First-principles data

monoclinic BiK2S4Y (No. 10) / GW (G0W0 from r2SCAN) / computed band gap: 3.3 eV